DFT results

* TaW5As6 (Amm2): DFT (PBEsol) formation energy 0.01 eV per atom